At the PBEsol+D3(BJ) level, In2Al2NP3 (Amm2) (-4.5% biaxial strain in the (001) plane) shows a volume of 18.9 Å³/atom.
According to r²SCAN+SOC, ScZrAg$_{4}$Ga$_{2}$ (P$\bar{6}$m2, #187) has a volume of 18.7 Å³/atom.
At the HSE level, BeHg$_{3}$S$_{4}$ (I$\bar{4}$2m, #121) (+1% biaxial strain parallel to (001), zero out-of-plane strain) (remark: without LO-TO splitting) shows a top optical phonon of 474 cm-1.
At the LDA level, LaAgCdSb$_{2}$ (P3m1, #156) shows a volume of 27.0 Å³/atom.
At the r²SCAN level, FeSi-type RuGe shows a volume of 14.3 Å³/atom.
According to rev-vdW-DF2, CsCdTlCl6 (P312) has a volume of 34.8 Å³/atom.
According to r²SCAN, HfIrAl (F$\bar{4}$3m, #216) has a volume of 19.3 Å³/atom.
According to LDA, GaAl$_{3}$P$_{2}$Sb$_{2}$ (R3m, #160) has an energy of formation of -0.24 eV/atom.